Simulation summary

| Formula | Symmetry | Functional | Remark | Result |
|---|---|---|---|---|
| Al₃ZnSr₂ | Cm | vdW-DF-cx | doubtful: it includes the strain energy of another functional's geometry | formation energy -0.3 eV/atom |
| AlCuPtAg | Pmmm | DFT-PBEsol | - | volume 14 Å³/atom |